Calculated properties

Formula & Space group & Theory & Remark & Energy of formation [eV per atom] \\
\hline
CaAu2AlS4 & I-42m & r²SCAN & - & -0.95 \\
N1 Si1 Ti2 & P63/mmc & HSE06 & doubtful: it includes the strain energy of another functional's geometry & -1.29 \\
I6 V1 Zr1 & P-31m & HSE06+D3(BJ) & not the ground state & -1.38 \\
B6 Mo1 Ti2 & P6/mmm & MACE-MPA-0 (machine-learned potential) & - & -0.84 \\
C1 Hf2 Se1 & R-3m & GGA-PBEsol & - & -1.16 \\
CaAs2 & P21/m & MS0 & doubtful: it includes the strain energy of another functional's geometry & -0.78 \\
Sc2HfN2 & R-3m & HSE06+D3(BJ) & - & -1.73 \\
copper(II) phosphide (Cu3P2) & P-4m2 & MACE-MPA-0 (machine-learned potential) & - & 0.11 \\
Bi1 Ni1 Y1 & P63/mmc & r²SCAN & - & -0.59 \\
As2 S1 Se2 & Immm & r²SCAN & - & 0.01 \\
Ag2YGaSe4 & I-4 & r²SCAN & - & -0.88 \\
Ca2 In1 Pt1 & P4/mmm & r²SCAN & - & -0.74 \\
Cd1 Mg7 O8 & Pmmm & PBEsol+D3(BJ) & doubtful: it includes the strain energy of another functional's geometry & -2.79 \\
K1 S2 Y1 & P-3m1 & HSE06 & - & -2.04 \\
As6 Ga1 In5 & C222 & AM05 & doubtful: it includes the strain energy of another functional's geometry & -0.23 \\
Cu8 Rh1 & I4/mmm & r2SCAN+rVV10 & - & 0.01 \\
titanium digermanide (TiGe2) & I4/mmm & HSE06 & - & -0.23 \\
K4SiGeSb4 & I222 & SCAN+rVV10 & - & -0.34 \\
Cl5 Cu1 Fr2 & P4/mmm & r²SCAN & - & -1.42 \\
Be1 Cd1 Se1 Te1 & I212121 & GGA-PBEsol & - & -0.48 \\
C2 N3 Ta2 W3 & P3m1 & HSE06 & - & -0.54 \\
Ca4 N1 Sb1 Te1 & Cmcm & PET-OMat-S (machine-learned potential) & - & -1.25 \\
Al2 C1 Fe2 La2 & C2/m & MS-PBEl & - & -0.22 \\
VRuIrGa & F-43m & TM & - & -0.49 \\